first transition state in the aqueous cleavage of the Si-O bond of Si(OH)2-O in the ring Si(OH)2O(Si(OH)2O)2 (a cluster model of strained SiO2) by HF with H3O⁺, 3 further explicit waters, etchant at 1 mol/L, its parts already together, associative path; at this point: Si-F forms and H transfer by B3LYP-D4/C-PCM => r(Si–O_leaving) 1.680 Å, imaginary frequency magnitude 190 1/cm, length of the forming Si–F bond 2.168 Å, attack angle relative to the bond to the leaving group 177 °
the reaction SiHOCH(CH2N(CH3)2)(CH3)* → dmap* + SiH* on Ni(111), dmap: 1-dimethylamino-2-propoxide by r²SCAN+rVV10//rev-vdW-DF2 (remark: the same calculation in rev-vdW-DF2 missed its lab check) => forward barrier Ea,fwd, referenced to the adsorbed reactant 0.87 eV
SiH₂Cl₂ on amorphous Al₂O₃ with 7.2 OH/nm², molecular adsorption, coverage 0.90 nm⁻² by ωB97M-V//r²SCAN+rVV10 (remark: not checked against measurements; one small patch, and a learned potential made the glass; the surface is metastable, as it has a lower form; a bond of the surface opens) => E_slab+ads − E_slab − E_ads,free -1.15 eV
gas-phase reaction Al(CH3CH(CH2)CH3)2(CH2CHCH2) → Al(CH3CH(CH2)CH3)(CH2CHCH2)(CH3) + CH3CHCH2 by CCSD(T)//PBE0-D3(BJ) (remark: not checked against measurements) => reaction enthalpy ΔrH at T = 298 K 73.9 kJ/mol
polar Pca2₁ HfO₂ containing Sc on 18.8% of cation sites together with compensating O-site vacancies on 4.69% of O sites, σ = 0, one Hf₂₆Sc₆O₆₁ SQS supercell, coherent polarization reversal with polar/spacer layer exchange by DFT (PBEsol) (remark: the same calculation in r2SCAN+rVV10 missed its lab check; the polar phase is strongly distorted; a more distorted form of the stress-free polar phase is lower; real films switch at far lower fields) => intrinsic coercive field for forward switching, from the steepest slope of the energy path 8.7 MV/cm, homogeneous-switching coercive field from the path's steepest slope, backward 1.8 MV/cm
elementary step SiI₂CH₂CHCH₂* → SiICH₂CHCH₂* + I* on the Si-terminated (011) surface of IrSi (axes b < a < c) by harmonic transition-state theory on RPBE//rev-vdW-DF2 (remark: the saddle has no imaginary mode on a rigid slab) => log10 of the rate constant of the forward reaction in s⁻¹ at 200 °C 10.9, log10 of the rate constant of the forward reaction in s⁻¹ at 300 °C 11.1, log10 of the rate constant of the forward reaction in s⁻¹ at 400 °C 11.3, common logarithm of the rate constant of the back reaction in s⁻¹ per site, at 300 °C and unit coverages 6.2
MoS₂, recoiling S atom, polytype 2H, knock-on atom with 3 bonds to Mo, 150-atom box at 0 K, r2SCAN+rVV10 cell parameters, knock-on direction roughly 3° from [0001̄] and 128° away from heading toward a bonded neighbor, Mo atom 4.7 Å ahead lying 0.2 Å off the launch axis, initial kinetic energy 8.29 eV, one simulation by PBEsol on r²SCAN geometries (remark: not checked against measurements) => trajectory's peak potential energy above that of the defect-free crystal 7.08 eV
short-circuited Mo(110)/Pca2_1-Hf₀.₅Zr₀.₅O₂(001)/Mo(110) heterostructure, film: 8 cation layers, ordered alloy, single domain, electrodes: BCC Mo strained to film, interfaces: abrupt, polarization reference: cubic fluorite by PBEsol with a finer k-mesh on r²SCAN+rVV10 geometries (remark: the same calculation in r2SCAN+rVV10 missed its lab check; includes any change in the interface's bonding) => electron barrier with polarization pointing away from the electrode minus that with it pointing toward the electrode 0.21 eV
aluminum–lanthanum neutral-atom pair in isolation, energy: CM frame, scattering: classical, potential: repulsive part, state: lowest found by scalar-relativistic CCSD(T) (remark: not checked against measurements; a point of its curve is missing) => transport cross section at 3000 eV 0.584 Å²
single interstitial Sn atom in a-Ru₅₀Ta₅₀, seeded in the largest open-volume sites and relaxed, site-averaged by r2SCAN meta-GGA (remark: this method missed its lab check; a learned potential made the glass; other atoms move most in some hops; some hops end in hardly any well; single hops understate the barrier to diffusion) => lowest barrier for a single hop 1.70 eV
tetragonal (P42/nmc) ZrO2 with N on 3.12% of the anion sites and F on 3.12% of the anion sites, Zr₃₂O₆₀N₂F₂ supercell, cell shape and volume relaxed to zero stress by r²SCAN+rVV10 (remark: not checked against measurements) => polycrystalline bulk modulus in the Hill approximation 187 GPa, Hill-averaged shear modulus 71 GPa
Ti(HBr)(NH₂)Br₂* dissociation into Ti(NH₂)Br₂* and HBr* on the N/Ti-terminated TiN(100) surface by harmonic transition-state theory on rev-vdW-DF2 (remark: this method missed its lab check on barriers; freeing the products takes more than this barrier; only an estimate, as no saddle converged; a reactant or product has no intact minimum) => log10 of the rate constant of the forward reaction in s⁻¹ at 200 °C 10.5, log10 of the rate constant of the forward reaction in s⁻¹ at 300 °C 10.9, log10 of the rate constant of the forward reaction in s⁻¹ at 400 °C 11.3
gas-phase reaction S(NEt2)2 → S(NHEt)(NEt2) + C2H4 by PBE0-D3(BJ) (remark: not checked against measurements) => reaction enthalpy ΔHr at T = 298 K 90.3 kJ/mol, reaction entropy ΔSr (298 K, 1 bar) 168 J/(mol K)
OH-terminated amorphous SiO₂ (4.1 OH nm⁻²), reaction O-H* + MoO2Cl2 → O-MoO2Cl* + HCl at a full inhibitor layer of aniline (bound by aniline + OH* → C6H6N* + H2O; 3.4 per nm²), 1.45 nm² supercell by optB88-vdW//r²SCAN+rVV10 (remark: not checked against measurements; one patch of a glass that a learned potential made; the slab has a lower form) => transition-state energy relative to the separated reactants 1.05 eV, barrier height measured from the adsorbed state 1.76 eV, E(adsorbed products) − E(separated reactants) -0.21 eV, E(separated products) − E(separated reactants) 0.19 eV
cleavage of the Si-O bond in the hydrogen silsesquioxane model cluster SiH(OH)₂-OSiH₃ by aqueous OH⁻, explicit solvation by 3 further H2O, 1 mol dm⁻³ etchant, by an associative mechanism by r²SCAN-D4/SMD//B3LYP-D4 (remark: this method missed its lab check) => free energy of activation ΔG_act (25 °C, max. rise from reactants or any prior minimum) 51.6 kJ/mol, lg(k/s⁻¹) per bond from Eyring theory at 25 °C and c(etchant) = 1 mol/L 3.8
rhodium–tungsten neutral-atom pair in isolation, b = 0 trajectory on the lowest electronic state found, as a function of relative translational energy by scalar-relativistic MP2 (remark: not checked against measurements; less sure, as one determinant describes the pair poorly) => closest-approach distance at 300 eV 0.944 Å